DFT results

ScNi₂P₂ (I4/mmm, tetragonal) by r²SCAN => real part of the relative permittivity at 633 nm 2.6, ε2 at 633 nm 17
CrMn₆SnN₂ (P4/mmm, tetragonal) by r²SCAN => real part of the relative permittivity at 633 nm 2.2, ε2 at 633 nm 19
Sr₂Ni₃ZnAs₄ (P4̄m2, tetragonal) by r²SCAN => real part of the relative permittivity at 633 nm 0.11, ε2 at 633 nm 5.8
NaSi17 (Fd-3m) by r²SCAN => real part of the relative permittivity at 633 nm 12, ε2 at 633 nm 0.77
Ca₂PdPtSn₄ (Amm2, orthorhombic) by r²SCAN => real part of the relative permittivity at 633 nm 2.1, ε2 at 633 nm 18
PtAg₄Au₃ (C2/m, monoclinic) by r²SCAN => real part of the relative permittivity at 633 nm -10, ε2 at 633 nm 9.7
Sc₂IrZn₁₆ (R3m, rhombohedral) by r²SCAN => real part of the relative permittivity at 633 nm -2.1, ε2 at 633 nm 21
Cu₃Sn (Cmcm, orthorhombic) by r²SCAN => real part of the relative permittivity at 633 nm -0.32, ε2 at 633 nm 16
Ca₂Mg₂Zn (R3̄m, rhombohedral) by r²SCAN => real part of the relative permittivity at 633 nm -11, ε2 at 633 nm 9.2
ScAg7 (Fm-3m) by r²SCAN => real part of the relative permittivity at 633 nm -11, ε2 at 633 nm 18
Sc2Pt (P-62m) by r²SCAN => real part of the relative permittivity at 633 nm -0.79, ε2 at 633 nm 13
PtAu₂Sb₆ (P3̄1m, trigonal) by r2SCAN+rVV10 => real part of the relative permittivity at 633 nm -9.2, ε2 at 633 nm 32
Pd₂PtGa (Fmmm, orthorhombic) by r²SCAN => real part of the relative permittivity at 633 nm 1.2, ε2 at 633 nm 30
Sc3Zr3TiN8 (R-3m) by r²SCAN => real part of the relative permittivity at 633 nm 7.0, ε2 at 633 nm 0.82
ScPtSi (Pnma, orthorhombic) by r²SCAN => real part of the relative permittivity at 633 nm 0.17, ε2 at 633 nm 14
ZrCrCo4 (F-43m) by r²SCAN => real part of the relative permittivity at 633 nm 0.00, ε2 at 633 nm 28
La2Pt3CuZn4 (P-4m2) by r²SCAN => real part of the relative permittivity at 633 nm -8.6, ε2 at 633 nm 12
CaAg₃Zn₈ (P3m1, trigonal) by r²SCAN => real part of the relative permittivity at 633 nm -14, ε2 at 633 nm 25
Ni6Ga8Si (R-3) by r²SCAN => real part of the relative permittivity at 633 nm 4.5, ε2 at 633 nm 18
RhAu₂Zn (P4/mmm, tetragonal) by r²SCAN => real part of the relative permittivity at 633 nm -1.1, ε2 at 633 nm 17
Ta₂NbMn (P4/mmm, tetragonal) by r²SCAN => real part of the relative permittivity at 633 nm 0.20, ε2 at 633 nm 23
YAl3 (P63/mmc) by r²SCAN => real part of the relative permittivity at 633 nm 0.39, ε2 at 633 nm 31
YAu₅ (F4̄3m, cubic) by r²SCAN => real part of the relative permittivity at 633 nm -2.5, ε2 at 633 nm 18
CsCl-type NdCd by r²SCAN => real part of the relative permittivity at 633 nm -1.9, ε2 at 633 nm 18